DFT results

We ran r²SCAN on Sn2ReMnNd2 in P-4m2 (remark: doubtful) and found that its density of states within about 0.2 eV of the Fermi level is 1.107 states/eV per atom, its spin polarisation near the Fermi level is 41.49 % and its largest spin moment on one atom is 3.739 μB.
We ran PET-OMat-S (machine-learned potential) on AlCuAg2 in P4/mmm (remark: without LO-TO splitting) and found that its highest zone-center phonon frequency is 236 cm⁻¹.
When VWSSe3 in P3m1 is calculated with DFT-LDA (remark: doubtful: it includes the strain energy of another functional's geometry), the formation energy is -0.62 eV per atom.
We ran GGA-PBEsol on Al2CoFe4 in R-3m (P = 6 GPa) and found that its computed band gap is 0.00 eV.
We ran SevenNet-l3i5 (machine-learned potential) on Al4InP4Sb in Imm2 and found that its formation energy is -0.45 eV per atom.
We ran HSE06+D3 on PdZrHfS6 in P1 (biaxially strained by +2% in the (010) plane, cell otherwise fixed) and found that its computed smallest direct gap is 1.786 eV, its energy relative to the unstrained cell is 9.261 meV/atom and its mean in-plane stress, positive in tension is 3.519 GPa.
When TaAs in I41md (-2% uniaxial strain along [100]) is calculated with HSE, the energy relative to the unstrained cell is 5.266 meV/atom and the uniaxial stress, positive in tension is -4.883 GPa.
We ran MACE-MPA-0 (machine-learned potential) on Bi3CuAuCo in P-3m1 (remark: without LO-TO splitting) and found that its highest zone-center phonon frequency is 168 cm⁻¹.